Computed values

With PBE, we obtain for the (010) face of orthorhombic TaTiO<sub>4</sub> (space group Cmmm) (slab thickness = 10.2 Å) a density of states within about 0.2 eV of the Fermi level of 0.433 states/eV per atom, a spin polarisation near the Fermi level of 78.56 % and a largest spin moment on one atom of 0.595 μB.
With LDA, we obtain for neutral V_N (site 3 of 4) in indium gallium aluminum nitride (InGaAl2N4) (space group Pm) (periodic cell with 32 atoms) (remark: doubtful) a net spin moment of the cell of 0.003 μB and a largest spin moment on one atom of 0.000 μB.
Calculations on the (110) face of tetragonal Nb<sub>2</sub>Cr<sub>2</sub>CN (space group P4mm) (slab thickness = 8.6 Å) with SevenNet-l3i5 (machine-learned potential) yield a surface energy of 1.96 J/m².
Calculations on Cu substituting for Ag in Ag (space group Fm-3m) (1 in 27) with PW91 (remark: doubtful: it includes the strain energy of another functional's geometry) yield a substitution energy of 0.36 eV.
Calculations on the (0001) face of t-Te (slab thickness = 15.9 Å) with PBEsol yield a mean distance to the nearest neighbour of 2.839 Å, a distance between the film's outermost nuclei of 13.10 Å and a shortest distance between two atoms of 2.761 Å.
Calculations on the (100) face of orthorhombic NbVO<sub>5</sub> (space group Pmn2<sub>1</sub>) (slab thickness = 9.3 Å) with PBE yield an ionization potential of 6.78 eV.
With PET-MAD-S 1.6 (machine-learned potential), we obtain for ZrSiC2 (space group R3m) a lowest optical phonon at the zone centre (negative if imaginary) of 156.5 cm⁻¹.
With rVV10, we obtain for orthorhombic ZrTi<sub>2</sub>TaSi<sub>8</sub> (space group Pmm2) a density of states within about 0.4 eV of the Fermi level of 0.369 states/eV per atom.
With PBEsol, we obtain for LaYAl2O6 (space group P4/mmm) a calculated band gap of 3.11 eV.
Calculations on the (11-20) surface of CdHgS2 (space group P3m1) (8.3 Å film) with PW91 yield an electron affinity of 4.52 eV.
Calculations on CoNiGeSi (space group Pmm2) with PBE yield a transverse speed of sound in a polycrystal of 2.582 km/s and an elastic Debye temperature of 375.5 K.
Calculations on a (001) film of Y<sub>2</sub>Al<sub>3</sub>As<sub>2</sub> (thickness t ≈ 14 Å (ordered-cell indices), P substitution at the outermost As sites) with PW91 yield a density of states within about 0.2 eV of the Fermi level of 0.334 states/eV per atom.
Calculations on cadmium substituting for indium in trigonal InGa<sub>3</sub>Se<sub>3</sub>S (space group P3m1) (+2% biaxial strain in the (0001) plane (indexed on the ordered cell), 1 in 4) with PBE+D3(BJ) yield a lattice constant a of 3.863 Å, a lattice constant c of 15.50 Å, a mean distance from the doped site to its 4 nearest neighbours of 2.608 Å and a change in volume per atom of -1.629 %.
With PBE, we obtain for the (11-20) surface of NiCuAl3 (space group P3m1) (6.2 Å film) a work function of 4.56 eV.
Calculations on Pt4S3Se3Te2 (space group Pm) with r2SCAN yield a density of states within about 0.4 eV of the Fermi level of 0.187 states/eV per atom.
Calculations on Zn2CdHgS4 (space group P-42m) with PBEsol yield a bulk modulus of 68 GPa.